DFT results

The reaction Si-O + HF → Si-F + H-O of one molecule with one Si-O bond in amorphous SiOCN with 11 at.% H (Si40O40N18C10H14 model) (at one 1.66 Å bond picked as typical, with the attacked Si bonded to 2 O, 1 N and 1 C, and the leaving O to 2 Si at an angle of 120° to the bond) was studied in r²SCAN on r²SCAN+rVV10 geometries (remark: barely checked against measurements; the glass is a bond-switching model; probably about 0.2 eV too low, to judge by coupled cluster on molecules; the attacked bond doesn't fully break), where its barrier height ΔE‡ relative to the infinitely separated molecule and glass equals 1.37 eV and its ΔE‡ relative to the molecule's lowest minimum beside the bond equals 1.75 eV.
Within r²SCAN+rVV10, the reaction [C2H3O2]* + Ru(EtCp)(NC4H4) → EtCp* + [C2H3O2]Ru(NC4H4) (Ru(EtCp)(NC4H4) = (ethylcyclopentadienyl)(pyrrolyl)ruthenium) at a full inhibitor layer of acetic acid (bound by AcOH + NH2* → C2H3O2* + NH3; 4.3 per nm²) on amorphous Si3N4 surface with 4.3 NH2 nm⁻² and 4.3 NH nm⁻² (1.16 nm² cell) (remark: not checked against measurements; from a constrained structure, not a true saddle; its edge-sharing tetrahedra may be unusually reactive; one patch of a glass that a learned potential made; the slab has a lower form) is found to have a transition-state level, with the zero of energy at the separated reactants of 4.70 eV and an energy barrier with respect to the adsorbed state of 5.56 eV.
The reaction Ti-O + H2O → Ti-OH + H-O of one molecule with one Ti-O bond in amorphous TiSi2O6 (at one 1.81 Å bond picked as typical, with the attacked Ti bonded to 4 O, and the leaving O to 1 Si and 1 Ti at an angle of 155° to the bond) was studied in PBE0-D3(BJ) on r²SCAN+rVV10 geometries (remark: barely checked against measurements; a learned potential made the glass; probably about 0.2 eV too low, to judge by coupled cluster on molecules; the search is unsure in glasses with a metal; the attacked bond doesn't fully break), where its barrier height ΔE‡ relative to the infinitely separated molecule and glass equals 0.40 eV.
The reaction O-H* + Hf(NMe2)4 → O-Hf(NMe2)3* + HNMe2 (Hf(NMe2)4 = tetrakis(dimethylamido)hafnium) at a full inhibitor layer of methanethiol (bound by MeSH + OH* → CH3S* + H2O; 3.3 per nm²), less one molecule per cell, on amorphous HfO2 with 6.7×10¹⁴ OH/cm² (1.19 nm² cell) was studied in ωB97M-V//r²SCAN+rVV10 (remark: not checked against measurements; one patch of a glass that a learned potential made), where its transition-state level, with the zero of energy at the separated reactants equals -1.21 eV, its energy barrier with respect to the adsorbed state equals 0.12 eV, its ΔETS, inhibited minus uninhibited surface, each at its best site equals 0.91 eV, its reaction energy with the products still adsorbed, referenced to the separated reactants equals -2.09 eV and its E(separated products) − E(separated reactants) equals -1.91 eV.
Within r²SCAN+rVV10, the reaction O-H* + Ru(EtCp)(dmpd) → O-Ru(EtCp)* + Hdmpd (Ru(EtCp)(dmpd) = (2,4-dimethylpentadienyl)(ethylcyclopentadienyl)ruthenium) at a full inhibitor layer of trimethoxy(propyl)silane (bound by Si(nPr)(OMe)3 + H* → SiC5H13O2* + CH4O; 2.8 per nm²) on amorphous SiO2 with 4.1×10¹⁴ OH/cm² (1.45 nm² cell) (remark: not checked against measurements; from a constrained structure, not a true saddle; one patch of a glass that a learned potential made; the slab has a lower form) is found to have a transition-state level, with the zero of energy at the separated reactants of 3.44 eV, an energy barrier with respect to the adsorbed state of 4.09 eV and a ΔETS, inhibited minus uninhibited surface, each at its best site of 4.00 eV.
Within rev-vdW-DF2//r²SCAN+rVV10, the reaction TiCl4 → TiCl3* + Cl* at a full inhibitor layer of (dimethylamino)trimethylsilane (bound by SiMe3(NMe2) → SiC5H14N* + ½ H2; 1.9 per nm²), less one molecule per cell, on bare (0001) face of ruthenium (1.57 nm² cell) (remark: not checked against measurements; an unconfirmed saddle) is found to have a transition-state level, with the zero of energy at the separated reactants of -2.55 eV, an energy barrier with respect to the adsorbed state of 0.57 eV and a ΔETS, inhibited minus uninhibited surface, each at its best site of 0.21 eV.
Within r²SCAN+rVV10, the reaction [C4H9N]H* + HfCp(NMe2)3 → [C4H9N]Hf(C5H5)(NMe2)2* + HNMe2 (HfCp(NMe2)3 = (cyclopentadienyl)tris(dimethylamido)hafnium) at a full inhibitor layer of butylamine (bound by BuNH2 → C4H10N* + ½ H2; 6.1 per nm²) on bare (110) face of tungsten (1.48 nm² cell) (remark: not checked against measurements; from a constrained structure, not a true saddle) is found to have a transition-state level, with the zero of energy at the separated reactants of 11.68 eV and an energy barrier with respect to the adsorbed state of 12.29 eV.
The reaction C4H11OSi* + H2 → SiMe3(OMe) + H* at a full inhibitor layer of methoxytrimethylsilane (bound by SiMe3(OMe) → SiC4H11O* + ½ H2; 2.6 per nm²) on bare (110) face of molybdenum (1.54 nm² cell) was studied in RPBE//r²SCAN+rVV10 (remark: r2SCAN+rVV10 missed its lab check on layers' densities and losses; a barrierless path may exist; a higher saddle may lie on the way; a lower path may exist; the saddle covers only part of the step), where its transition-state level, with the zero of energy at the separated reactants equals 0.46 eV and its maximum barrier from a local minimum on the reaction path equals 1.58 eV.
Within rev-vdW-DF2//r²SCAN+rVV10, the reaction O-H* + HfCl4 → O-HfCl3* + HCl at a full inhibitor layer of aniline (bound by aniline + OH* → C6H6N* + H2O; 2.7 per nm²) on amorphous MoO3 with 4.1 OH per nm² (a model of molybdenum's native oxide) (1.46 nm² cell) (remark: not checked against measurements; from a constrained structure, not a true saddle; one patch of a glass that a learned potential made) is found to have a transition-state level, with the zero of energy at the separated reactants of -0.58 eV, an energy barrier with respect to the adsorbed state of 0.46 eV and a ΔETS, inhibited minus uninhibited surface, each at its best site of -0.09 eV.
Within rev-vdW-DF2//r²SCAN+rVV10, the reaction [C2H3O2]* + TiCl4 → Cl* + [C2H3O2]TiCl3* at a full inhibitor layer of acetic acid (bound by AcOH → C2H3O2* + ½ H2; 5.6 per nm²) on bare TiN(100) surface (1.78 nm² cell) (remark: not checked against measurements; an unconfirmed saddle) is found to have a transition-state level, with the zero of energy at the separated reactants of 0.05 eV.
Within r²SCAN+rVV10, the reaction O-H* + HfCl4 → O-HfCl3* + HCl at a full inhibitor layer of aniline (bound by aniline + OH* → C6H6N* + H2O; 4.5 per nm²) on amorphous Al2O3 with 7.2 OH per nm² (1.11 nm² cell) (remark: not checked against measurements; from a constrained structure, not a true saddle; one patch of a glass that a learned potential made; other bonds change too; the slab has a lower form) is found to have a transition-state level, with the zero of energy at the separated reactants of 4.71 eV, an energy barrier with respect to the adsorbed state of 5.04 eV and a ΔETS, inhibited minus uninhibited surface, each at its best site of 6.40 eV.
The reaction HfCp(OMe)3 → Hf(C5H5)(OMe)2* + OMe* (HfCp(OMe)3 = (cyclopentadienyl)trimethoxohafnium) on amorphous Ta2O5 with 4.7×10¹⁴ OH/cm² (1.27 nm² cell) was studied in r²SCAN+rVV10 (remark: this method missed its lab check on barriers; crowded by its periodic images; one patch of a glass that a learned potential made; the saddle may be that of another motion; the slab has a lower form), where its transition-state level, with the zero of energy at the separated reactants equals -1.65 eV.
The reaction [C6H5N]H* + Hf(NMe2)4 → [C6H5N]Hf(NMe2)3* + HNMe2 (Hf(NMe2)4 = tetrakis(dimethylamido)hafnium) at a full inhibitor layer of aniline (bound by aniline + OH* → C6H6N* + H2O; 2.3 per nm²), less one molecule per cell, on hydroxylated monoclinic ZrO2 (-111) surface with a bridging OH density of 4.5 nm⁻² (1.33 nm² cell) was studied in HSE06-D3(BJ)//r²SCAN+rVV10 (remark: not checked against measurements; the top may be a constrained point on the way into the layer), where its transition-state level, with the zero of energy at the separated reactants equals -1.13 eV.
The reaction RuO4 → RuO4* (between the inhibitors) at a full inhibitor layer of butylamine (bound by BuNH2 → C4H10N* + ½ H2; 6.1 per nm²) on bare (111) face of copper (1.48 nm² cell) was studied in r²SCAN+rVV10 (remark: not checked against measurements; the top may be a constrained point on the way into the layer), where its transition-state level, with the zero of energy at the separated reactants equals 0.40 eV.
Within r²SCAN+rVV10, the reaction PH3(g) → PH2* + H* (dissociative adsorption) at the two atoms of one dimer (bare Si and bare Si) on clean Si(001)-(2×1) with one top-layer Ge neighbour that is not bonded to the reaction site, at the nearest like site (2.36 nm² cell) (remark: this method missed its lab check on barriers) is found to have a ΔE‡ measured from the infinitely separated reactants of -0.57 eV and a barrier for the reverse reaction of 1.79 eV.
Within rev-vdW-DF2 on r²SCAN+rVV10 geometries, the reaction Si-CH3 + H2 → Si-H + CH4 of one molecule with one Si-CH3 bond in OSG network (SiCOH) of composition Si27C18O45H54 with 1.5 silicon atoms per CH3 group (at one 1.83 Å bond picked for a low transition state, with the attacked Si bonded to 3 O and 1 C, and the leaving C to 3 H and 1 Si at angles of 110°, 111° and 113° to the bond) (remark: barely checked against measurements; the glass is a bond-switching model; other bonds change too; probably about 0.2 eV too low, to judge by coupled cluster on molecules) is found to have a barrier height ΔE‡ relative to the infinitely separated molecule and glass of 2.80 eV and a ΔE‡ relative to the molecule's lowest minimum beside the bond of 2.81 eV.